Computed values

1. SrAgSi3 in #107, biaxially strained by +1.2% in the (110) plane: r²SCAN-L theoretical VBM–CBM gap 0.0 eV
2. Rb2ZrClI3Br2 in #8: PET-OMat-S (machine-learned potential) average volume per atom 42 Å3/atom